DFT results

With r2SCAN+rVV10, we obtain for the etch step (*Ge)2(*GeI)GeI + H(g) → Ge-H-Ge, with the radical bridging the two atoms whose bond has parted (H• breaking the Ge-Ge back bond) on dimer-reconstructed Ge(100)-(2×1) surface with each dimer atom capped by one I (1.28 nm² cell) (remark: a structure isn't fully relaxed; its electronic state is in doubt) a r(Ge–H) for the newly formed bond, product of 1.73 Å.